Computed values

| compound | symmetry | functional | remark | energy of mixing ΔE_mix (reference states: Pt5PbP and Pt5GeP, both in space group P4/mmm) [meV atom⁻¹] |
|---|---|---|---|---|
| tetragonal Pt10PbGeP2 | I4/mmm, tetragonal | HSEsol | doubtful: the cell and its end members may not have kept one structure | 12.10 |